Calculated properties

| Compound | Symmetry | System | Theory | Remark | Result | measured |
|---|---|---|---|---|---|---|
| hexagonal AlTi | P$\bar{6}$m2, hexagonal | (11$\bar{2}$0) plane strained biaxially by -1.6% | EAM (force field) | - | V/N 17.3 Å^3/atom | - |
| tetragonal GaAl$_3$Te$_4$ | I422, tetragonal | external pressure of 3 GPa | DFT (PBEsol) | - | lattice constant a 7.733 Å; lattice parameter c 6.482 Å; ρ$_{calc}$ 5.664 g cm⁻³; mean nearest-neighbour distance 2.781 Å; min. Al–1NN distance 2.628 Å; longest Al–X distance (X = first-shell neighbor) 3.247 Å | - |
| monoclinic AlIn$_5$P$_6$ | Cm, monoclinic | - | SevenNet-0 (machine-learned potential) | - | shear modulus (VRH average) 29.16 GPa; Hill-averaged Young's modulus 75.18 GPa; Poisson's ratio (Hill) 0.289; empirically predicted hardness H$_V$ 4.403 GPa; longitudinal sound velocity v$_l$ (polycrystalline) 4.787 km s⁻¹; isotropic aggregate V$_S$ 2.608 km s⁻¹ | - |
| ScLu2AlO6 | R3 | - | SevenNet-0 (machine-learned potential) | without LO-TO splitting | highest optical phonon frequency at Γ 644 cm-1 | - |
| Sn$_3$HfS$_8$ | - | isolated sheet | DFT (PBEsol) | - | ionisation energy 6.57 eV | - |
| spinel Ni$_2$CoS$_4$ | Fd$\bar{3}$m, cubic | (001) plane strained biaxially by +1.2% | DFT (PBEsol) | - | V/N 14.3 Å^3/atom | - |
| orthorhombic Ti$_2$Cl$_3$I$_3$ | Amm2, orthorhombic | - | PBE+D3(BJ) | - | theoretical E$_g$ 0.00 eV | - |
| anatase TiO2 | I41/amd | - | hybrid DFT (HSE06) | - | theoretical E$_g$ 3.64 eV | band gap = 3.2 eV (anatase, bulk) |
| cubic RbCl | Pm$\bar{3}$m, cubic | (110) plane strained biaxially by -1% | DFT (PBEsol) | - | conduction-band effective mass 0.36 m_e | unstrained RbCl (Fm-3m): electron mass = 1 m_e (polaron mass, low magnetic field, approximate, cyclotron resonance) |
| trigonal NiCo$_2$W$_3$ | P$\bar{3}$m1, trigonal | - | EAM (force field) | - | compression modulus 189 GPa | - |
| tetragonal Fe$_2$Ca$_3$O$_6$ | I4/mmm, tetragonal | - | PBE+U | - | E$_{form}$ -2.58 eV/atom | - |
| tetragonal Mn$_2$VCa$_4$O$_{10}$ | I4/mmm, tetragonal | - | PBE+U | - | E$_{form}$ -2.73 eV/atom | - |
| tetragonal SnZrSr$_2$O$_6$ | I4/m, tetragonal | - | DFT (PBE) | - | ρ$_{calc}$ 5.734 g cm⁻³; mean nearest-neighbour distance 2.192 Å; lattice constant a 5.784 Å; lattice parameter c 8.330 Å; Sn-site bond length averaged over the 6 nearest neighbours 2.082 Å | - |
| rhombohedral AsI$_3$ | R$\bar{3}$, rhombohedral | +0.8% axial strain in the [1$\bar{1}$00] direction | r²SCAN+D3(BJ) | - | E$_{strain}$ 0.147 meV/atom; uniaxial tensile stress (negative in compression) 0.165 GPa | - |
| trigonal Zn$_4$CdMgO$_6$ | P3m1, trigonal | under uniaxial strain of +1.5% in the [1$\bar{1}$00] direction, other dimensions fixed | DFT (PBEsol) | - | mean nearest-neighbour distance 1.994 Å; min. O–1NN distance 1.959 Å; longest O–X distance (X = first-shell neighbor) 2.227 Å | - |
| SnHfTe₃S | Pm | - | r²SCAN+D3(BJ) | - | theoretical E$_g$ 0.00 eV | - |
| Pb2ZrTiO6 | P4/mmm | - | WC | without LO-TO splitting | highest optical phonon frequency at Γ 749 cm-1 | - |
| trigonal Zn$_2$HgCdS$_4$ | P3m1, trigonal | -3% equibiaxial strain in (0001), other strain components zero | DFT (PBE) | - | reciprocal of the direction-averaged inverse hole effective mass 0.332 m_e; E$_{strain}$ 18.59 meV/atom; average in-plane stress (tensile positive) -4.323 GPa | - |
| rhombohedral MnCl$_3$ | R3, rhombohedral | - | rVV10 | - | largest atomic spin magnetic moment 4.110 μB | - |
| cubic PdCo | Pm$\bar{3}$m, cubic | - | EAM (force field) | doubtful: the cell is unstable against strain in DFT | elastic stiffness c11 142.2 GPa; elastic stiffness c12 165.9 GPa; elastic stiffness c44 88.52 GPa | - |
| tetragonal AlPO$_4$ | I$\bar{4}$, tetragonal | - | optB88-vdW | - | theoretical smallest direct gap 5.734 eV | - |
| Pt2GeSi | Pmn21 | +2% biaxial strain in the (010) plane, other dimensions held | r²SCAN+SOC | - | density of states at the Fermi energy 0.235 states/eV per atom | - |
| tetragonal MnVSr$_2$O$_6$ | P4/mmm, tetragonal | - | CHGNet 0.3.0 (machine-learned potential) | - | shear modulus (VRH average) 59.37 GPa; Hill-averaged Young's modulus 154.5 GPa; elastic stiffness c11 199.5 GPa; elastic stiffness c12 106.5 GPa; elastic stiffness c13 93.40 GPa; elastic stiffness c33 184.5 GPa | - |
| CaF2-type NiSi$_2$ | - | - | PET-OMat-S (machine-learned potential) | - | longitudinal sound velocity v$_l$ (polycrystalline) 6.373 km s⁻¹; isotropic aggregate V$_S$ 2.868 km s⁻¹; Θ$_D$ (elastic) 406.1 K | - |